At the ωB97M-V//ωB97X-D3(BJ) level, the reactant complex of the gas-phase ligand exchange TiH(N(CH3)2)2Cl + SiH4 → TiH2(N(CH3)2)2 + SiH3Cl (singlet) (remark: not checked against measurements) shows an enthalpy at 298 K relative to the separated reactants of -5.0 kJ/mol.

According to r2SCAN on HSE06 geometries, Si on Hf's site next to Sr on Hf's site in HfZrO4 (Pc) (polar orthorhombic phase, Hf and Zr in alternate (001) planes, charge -1, spin 1/2, about C1 symmetry, nucleus: Zr with 7 O at 2.06 to 2.34 Å, 2.15 Å from the atom with the most spin) (remark: this charge is never the stable one; the isotropic part is numerically unsure by about 3 MHz; the isotropic part lacks core polarization; in a test radical the isotropic part was over 25% off the all-electron value) has an isotropic ⁹¹Zr hyperfine coupling a of 0.41 MHz.

At the rev-vdW-DF2 level, the band of the antisymmetric N-H stretch of weakly hydrogen-bonded NH2 bonded to Si (one mode per cell) at the reacting site after the step Ru(chd)(CO)3 → Ru(chd)(CO)2* + CO (chd = 1,3-cyclohexadiene) on β-Si₃N₄(0001) functionalized with NH₂ at 6.0/nm² and NH at 6.0/nm² (slab model with a cell area of 1.5 nm²) (remark: not checked against measurements; the product may have lower forms) shows an infrared intensity (per cell, field normal to the surface) of 14 km/mol.

At the r2SCAN level, the 21 O atoms (those within 4 Å of the defect) at an O vacancy with one H 4.1 Å away (charge +1; as H on metal; the missing O was bonded to 3 Ga; the metals nearest to the vacant site are Ga at 2.2 Å, Ga at 2.6 Å, Ga at 2.9 Å, Ga at 3.1 Å and Ga at 3.1 Å) in In-Ga-O in the amorphous phase (In:Ga at. ratio 1:5) (remark: not checked against measurements; a learned potential made the glass; without the cell's charged background, about 0.2 eV higher per unit of positive charge) shows a mean initial-state O 1s binding-energy shift (relative to the same atoms without the defect) of -0.04 eV.

According to r2SCAN+rVV10 with HSE06 band edges, interstitial Ti in 2H-MoTe2 (P63/mmc) (remark: a lower state may be missing) has a zero phonon line (hole capture at charge +1) of 0.77 eV, a relaxation energy (hole capture at charge +1) of 0.06 eV and an emission width at 300 K (hole capture at charge +1) of 0.14 eV.

At the rev-vdW-DF2 level, an ordered monolayer of the aminosilane C10H12F5NSi (O-H* + R-SiMe2(NMe2) → O-SiMe2R* + HNMe2, R = pentafluorophenyl) on OH-saturated 4H-SiC(0001), each outermost Si carrying one OH (3.05 molecules per square nanometre, with 2 in the computational cell) (remark: not checked against measurements; on the hexagonally stacked one of this polytype's two terraces) shows a reaction energy per molecule (from the uncoated surface and the gas, negative if favourable) of 0.43 eV and a reaction energy per area (from the uncoated surface and the gas, negative if favourable) of 1.3 eV/nm².

At the HSE06 level, the V_P-H complex near the interface of coherently strained In₀.₅Ga₀.₅As on InP(001) (at a depth of 2.3 Å in the InP from interface 1) (remark: one site in one model; shallow levels aren't counted) shows a stable charge with the Fermi level at the VBM of In0.5Ga0.5As of 2 e and a stable charge with the Fermi level at the CBM of In0.5Ga0.5As of 0.00 e.

According to DD-r2SCAN, the complex formed by a Si substitutional on Ga and a Li substitutional on Ga (Si(Ga)–Li(Ga)) in wurtzite gallium mononitride (P6₃mc, no. 186) (minimum-energy configuration at every charge state) (remark: not checked against measurements) has a relaxation volume (charge +1, Fermi level at the valence band top) of -1.8 Å³, a relaxation volume (charge +1, Fermi level at the conduction band bottom) of 4.3 Å³, a slope of the formation energy with tensile biaxial strain in the (001) plane (charge +1, Fermi level at the valence band top) of -22 meV/%, a slope of the formation energy with tensile strain under uniaxial stress along [100] (charge +1, Fermi level at the valence band top, minimum over orientations) of -42 meV/% and a slope of the formation energy with tensile strain under uniaxial stress along [100] (charge +1, Fermi level at the valence band top, maximum over orientations) of 16 meV/%.

At the r2SCAN on HSE06 geometries level, a S substitutional on O (S(O)) in B1 magnesium monoxide (charge +3, spin 1/2, about C1 symmetry, nucleus: O with 6 Mg at 2.12 to 2.28 Å, 2.51 Å from the atom with the most spin) (remark: this charge is never the stable one; in a test radical the isotropic part was over 25% off the all-electron value) shows an isotropic ¹⁷O hyperfine coupling a of -51.8 MHz and an axial ¹⁷O hyperfine coupling b (A∥ = a + 2b) of -48.8 MHz.

According to r2SCAN+rVV10, the band of the Hf-N stretch of NH bonded to C and Hf (one mode per cell) at the reacting site after the step O-HfCl3* + MeNH2 → O-HfCl2(NHMe)* + HCl (earlier: HfCl4 binds at O-H and loses Cl as HCl) on SiO₂(101) (α-cristobalite, 4.9 single silanols/nm²) (slab model with a cell area of 1.6 nm²) (remark: such values missed their lab check in r2SCAN+rVV10; the product may have lower forms; less sure, as it couples to atoms that were held) has a harmonic wavenumber of 478 cm-1 and a harmonic wavenumber with D in place of H of 446 cm-1.

According to r2SCAN+rVV10, the etch step Br(g) → Br (on the site's own Ge), with none of the surface's bonds parted (the first reaction of Br• near the Ge-Ge dimer bond of (*Ge)2(*GeCl)GeCl) on Ge(100)-(2×1), with one Cl on each dimer atom (1.28 nm² cell) (remark: this method missed its lab check on barriers; a barrierless path may exist; another bond may react more easily; its electronic state is in doubt; semilocal DFT tends to lower or remove radicals' barriers; the etchant has already bound at the start; the saddle may be that of another motion; without the halogen atom's spin-orbit coupling) has a transition-state energy (relative to the separated reactants) of -0.86 eV.

According to r2SCAN, substitutional Ta on the Ru site in amorphous Ru₅₀Ta₅₀ (avg. over sites) (remark: this method missed its lab check; a learned potential made the glass; only 1 site gave a value; sites were chosen for an easy hop of the host's atom) has an activation energy of the vacancy hop relative to Ru's own (barrier difference less binding) of -0.32 eV.

At the rev-vdW-DF2 level, the splitting of surface-bound OH into adsorbed hydrogen and oxygen atoms on Co/Si-terminated CoSi₂(110) (remark: not checked against measurements) shows a reaction energy (each species adsorbed separately) of -0.55 eV.

According to optB86b-vdW on r2SCAN geometries, a substitutional Fe atom (Fe(Os)) in osmium (P6₃/mmc, no. 194) (remark: not checked against measurements) has a solution energy (against bulk Fe) of 0.21 eV.

According to rev-vdW-DF2, an individual yttrium atom on otherwise adsorbate-free NiSi(010) (Pnma indexing, smallest lattice constant b) (remark: the same calculation in r2SCAN+rVV10 missed its lab check on barriers; the adatom is metastable, as it's lower once it enters or rearranges the surface; it may sink or react before it hops; probably depends on the cell's size; the thin slab distorts; the surface is metastable, as it has a lower form) has a hopping diffusion barrier in the second easiest direction of 1.312 eV.

According to DD-r2SCAN, the complex formed by a Si substitutional on Ga and a Li substitutional on Ga (Si(Ga)–Li(Ga)) in β-gallium sesquioxide (C2/m, no. 12) (minimum-energy configuration at every charge state) (remark: not checked against measurements) has a lowest principal value of the elastic dipole (positive if it expands the crystal) (charge -1, Fermi level at the valence band top) of -4.1 eV, a middle principal value of the elastic dipole (positive if it expands the crystal) (charge -1, Fermi level at the valence band top) of -1.9 eV and a highest principal value of the elastic dipole (positive if it expands the crystal) (charge -1, Fermi level at the valence band top) of -0.4 eV.